First-principles data

ordered Hf0.5Zr0.5Ga [C2]; r²SCAN; cell length a 5.446 Å; unit-cell parameter b 5.446 Å; c-axis lattice parameter 10.51 Å
Mn2CuAs2O8 (001) surface [P-1], 6.2 Å thick film; PBEsol; net magnetic moment μ 0.69 Bohr magnetons per atom
FeCoNi4 [Pmm2]; HISS; net magnetic moment μ 1.35 Bohr magnetons per atom
TiCo4Al5 [P4/mmm], neutral Ti on the Co site (TiCo) (site 2 of 2), 40-atom simulation cell, with respect to the elemental phases; r²SCAN (remark: doubtful: it includes the strain energy of another functional's geometry); formation energy E_f 2.19 eV
RuCo2Ni (11-20) surface [R3m], 5.1 Å thick film; HSE06; calculated bandgap energy 0.00 eV
PdNiF6 (10-10) surface [R-3], 4.3 Å thick film; r²SCAN; average nearest-neighbor distance 1.875 Å; film thickness measured between the outermost atomic centers 4.426 Å; minimum distance between any two atoms 1.755 Å
La2Se3 (lanthanum(III) selenide) [R-3c], (0001) slab, 9.8 Å thick film; MS0; ionization potential (IP) 7.02 eV
Ge7SSe5Te [Cm], neutral Ge on the Se site (GeSe) (site 3 of 5), 42-atom simulation cell, with respect to the elemental phases; PBEsol; formation energy E_f 1.60 eV
LaCrS3 (001) surface [Pnma], 19.4 Å thick film; r2SCAN+rVV10; net magnetic moment μ 0.60 Bohr magnetons per atom
K3CrH6 (110) surface [Fm-3m], 8.9 Å thick film; PBEsol+DMFT; calculated bandgap energy 2.47 eV
Ni2AuSe3 [P-3m1], In atom occupying an Au lattice site (InAu), 1 out of 6; r²SCAN; substitution energy -1.30 eV
SrCaGeS4 [Fdd2]; r²SCAN; hole effective mass mh* harmonically averaged over directions 0.901 m₀; alloy formation enthalpy from the Fddd parent compounds Ca2GeS4 and Sr2GeS4 -1.066 meV per atom